Task: estimate the r²SCAN result for As diffusion along the Σ5 (210)[001] symmetric tilt grain boundary in fcc Rh (remark: this method missed its lab check).
Answer: diffusion activation energy along [001], including any defect formation 1.56 eV, diffusion activation energy along [12̄0], including any defect formation 2.17 eV, activation energy in the easiest direction minus the bulk value -1.18 eV and activation enthalpy of s·δ·Dgb relative to volume diffusion, lowest-energy direction -2.45 eV

Task: estimate the r²SCAN result for grain-boundary diffusion of Sc along the (112̄1)[11̄00] symmetric tilt boundary of hcp Ru (remark: this method missed its lab check).
Answer: diffusion activation energy along [11̄00], including any defect formation 3.24 eV, diffusion activation energy along [112̄6̄], including any defect formation 3.24 eV, activation energy in the easiest direction minus the bulk value -1.57 eV and activation enthalpy of s·δ·Dgb relative to volume diffusion, lowest-energy direction -2.16 eV

Task: estimate the RPBE result for Ta diffusion along the Σ5(210)[001] symmetric tilt GB in bcc Mo (remark: the same calculation in r2SCAN missed its lab check; may depend on the cell's width).
Answer: diffusion activation energy along [001], including any defect formation 2.45 eV, diffusion activation energy along [12̄0], including any defect formation 3.48 eV, activation energy in the easiest direction minus the bulk value -1.56 eV and activation enthalpy of s·δ·Dgb relative to volume diffusion, lowest-energy direction -1.69 eV